We ran HSE06 on r2SCAN geometries on the ISF lying in the (111) plane of Ga1 Sb1 (space group No. 216) (normal strain of +3% across the plane (positive = tensile), σ_⊥ held at the resulting value and its work included) (remark: not checked against measurements) and found that its planar fault energy is 35.9 mJ/m².
We ran r²SCAN on the I1 stacking fault on (0001) in InN (space group P63mc) (with 2×10²⁰ free holes per cm³) (remark: not checked against measurements) and found that its planar fault energy is 41.5 mJ/m².
When the (110) antiphase boundary in As1 B1 (space group No. 216) (with in-plane displacement from the ideal configuration, n-type, carrier density 10×10²⁰ cm⁻³) is calculated with PBEsol on r2SCAN geometries (remark: not checked against measurements), the planar fault energy is 211 mJ/m².
We ran LDA on r2SCAN geometries on the (111) lamella of four hexagonal-stacked layers in As1 Ga1 (space group No. 216) (for the pair of bounding faces) (remark: not checked against measurements) and found that its planar fault energy is 107 mJ/m².
We ran r²SCAN on the (0001) I1 intrinsic stacking fault in Os (space group No. 194) (ε_∥ = +2% (biaxial, in-plane, tension positive)) (remark: not checked against measurements) and found that its planar fault energy is 476 mJ/m².
When the (112) coherent twin boundary in V (space group No. 229) (laterally shifted from the ideal geometry, under 2% biaxial tension in the fault plane) is calculated with RPBE on r2SCAN geometries (remark: not checked against measurements), the planar fault energy is 202 mJ/m².
When the extrinsic stacking fault (ESF) on (0001) in Ga1 N1 (space group No. 186) is calculated with LDA on r2SCAN geometries (remark: not checked against measurements), the planar fault energy is 62.0 mJ/m².
When the stacking fault in the (110) plane of Si2 W1 (space group No. 139) (1/4[1-11] shift, biaxially compressed by 2% parallel to the fault) is calculated with PBEsol on r2SCAN geometries (remark: the same calculation in r2SCAN missed its lab check), the planar fault energy is 531 mJ/m².
When the (110) antiphase boundary in Al1 Sb1 (space group No. 216) (ε_∥ = +2% (biaxial, in-plane, tension positive)) is calculated with LDA on r2SCAN geometries (remark: not checked against measurements), the planar fault energy is 383 mJ/m².
When the (0001) 1SSF(3,1) in C1 Si1 (space group No. 186) (4H polytype, Zhdanov stacking sequence running towards the silicon face, with the in-plane lattice under 2% biaxial expansion) is calculated with LDA on r2SCAN geometries (remark: not checked against measurements), the planar fault energy is 16.6 mJ/m².
When the antiphase boundary on (110) in CdTe (space group F-43m) (after sliding sideways from the ideal structure) is calculated with r²SCAN (remark: not checked against measurements), the planar fault energy is 977 mJ/m².
We ran PBEsol on r2SCAN geometries on the (111) coherent twin boundary in Al3 Sc1 (space group No. 221) (ε_∥ = −2% (biaxial, in-plane, tension positive)) (remark: not checked against measurements) and found that its planar fault energy is 110 mJ/m².
When the inversion domain boundary described by Holt's model, with (10-10) boundary plane, in S1 Zn1 (space group No. 186) (translated along the interface relative to the ideal geometry) is calculated with r²SCAN (remark: not checked against measurements), the planar fault energy is 2294 mJ/m².
When the ISF lying in the (111) plane of As1 In1 (space group No. 216) (hole concentration 10×10²⁰ cm⁻³) is calculated with LDA on r2SCAN geometries (remark: not checked against measurements), the planar fault energy is 34.5 mJ/m².
When the (0001) I2 intrinsic stacking fault in Be1 O1 (space group No. 186) is calculated with r2SCAN with an RPA correction (remark: the same calculation in r2SCAN missed its lab check), the planar fault energy is 78.7 mJ/m².
When the (0001) lamella of four cubic-stacked layers in Ti (space group No. 194) (for the pair of bounding faces) is calculated with RPBE on r2SCAN geometries (remark: not checked against measurements), the planar fault energy is 548 mJ/m².
When the (111) coherent twin boundary with an anion twin plane in C1 Nb1 (space group No. 225) is calculated with LDA on r2SCAN geometries (remark: not checked against measurements), the planar fault energy is 749 mJ/m².
We ran PBEsol on r2SCAN geometries on the intrinsic stacking fault on (111) in a random zinc-blende Al0.75In0.25As alloy (without segregation) (remark: the same calculation in r2SCAN missed its lab check) and found that its fault energy γ is 19.6 mJ/m².
We ran RPBE on r2SCAN geometries on the (111) lamella of four hexagonal-stacked layers in Al (space group No. 225) (for the pair of bounding faces) (remark: not checked against measurements) and found that its planar fault energy is 267 mJ/m².
We ran r²SCAN on the I3 stacking fault, also called T2, on the (0001) plane in Cd1 Se1 (space group No. 186) (remark: not checked against measurements) and found that its planar fault energy is 1.2 mJ/m² and its unrelaxed fault energy is 1.3 mJ/m².
When the (10-11) coherent twin boundary in Ru (space group No. 194) is calculated with RPBE on r2SCAN geometries (remark: not checked against measurements), the planar fault energy is 533 mJ/m².
When the (111) antiphase boundary in Ga1 Ni3 (space group No. 221) (shift vector 1/2[1-10], laterally offset from the ideal fault structure) is calculated with r²SCAN (remark: this method missed its lab check), the planar fault energy is 97.5 mJ/m².
When the ISF lying in the (111) plane of Ga1 P1 (space group No. 216) (normal strain of +3% across the plane (positive = tensile), σ_⊥ held at the resulting value and its work included) is calculated with r²SCAN (remark: not checked against measurements), the planar fault energy is 31.9 mJ/m².
When the ISF lying in the (111) plane of Ir (space group No. 225) (ε_∥ = +2% (biaxial, in-plane, tension positive)) is calculated with r²SCAN (remark: not checked against measurements), the planar fault energy is 382 mJ/m².